Calculated properties

Formula & Symmetry & Case & Method & Remark & Substitutional energy [eV] \\
\hline
γ-GaSe & R3m & Hf substituting for Ga (site 2 of 2), 1 in 14 & rVV10 & doubtful: this method may have relaxed the cell to another structure than the given one & 0.78 \\